Simulation summary

harmonic transition-state theory on rev-vdW-DF2 run on the reaction Pt(PF3)4* → Pt(PF3)3* + PF3* on Si-terminated PtSi(011) (axes b < a < c) (remark: this method missed its lab check on barriers; DFT didn't follow the whole path) finished: log10 of the forward rate constant in s⁻¹ at 200 °C = 7.6, log10 of the forward rate constant in s⁻¹ at 300 °C = 8.5, log10 of the forward rate constant in s⁻¹ at 400 °C = 9.0, common logarithm of the rate constant of the back reaction in s⁻¹ per site, at 300 °C and unit coverages = 1.6, log10 of the reactive sticking coefficient at 300 °C = -4.7
rev-vdW-DF2 run on atomic H adsorbed on Si-terminated C54-TiSi2(111) precovered with 3.7 N(CH3)2 per nm², periodic surface cell of 1.36 square nanometres finished: d_min(H–Si), adsorbate H to surface Si = 1.60 Å, d_min(H–Ti), adsorbate H to surface Ti = 1.91 Å